## Hf3SnO8 (I-42m), +3.6% biaxial strain in the (001) plane, other dimensions held
PBEsol results
E(ε) − E(0): 48.58 meV/atom
avg. in-plane stress (+ = tension): 18.02 GPa